Computed values

PtCoOSe in R3m, (11-20) surface plane, 7.7 Å film; PET-MAD-S 1.6 (machine-learned potential); surface energy per unit area 0.70 J/m²
MgZnO2 in P3m1, (11-20) surface plane, 8.2 Å film; PBEsol; surface energy per unit area 1.25 J/m²
Li2CaGeO4 in I-42m, (100) surface, 12.8 Å film; rigid-ion Morse (force field); surface energy per unit area 1.17 J/m²
Pd2SiGe in Pmc21, (0 1 0) surface plane, 18.5 Å film; PET-MAD-S 1.6 (machine-learned potential); surface energy per unit area 1.53 J/m²
TiWC2 in R-3m, (11-20) surface, 6.0 Å film; LDA; surface energy per unit area 3.58 J/m²
B20 nickel monosilicide in P213, (0 0 1) surface plane, 6.7 Å film; PBE (remark: doubtful: it includes the strain energy of another functional's geometry); surface energy per unit area 0.81 J/m²
tantalum monoboride in Cmcm, (0 0 1) surface plane, 7.9 Å film; PET-MAD-S 1.6 (machine-learned potential); surface energy per unit area 3.70 J/m²
HfZrN2 in P4/mmm, (110) surface, 9.1 Å film; PBEsol (remark: doubtful: it includes the strain energy of another functional's geometry); surface energy per unit area 1.72 J/m²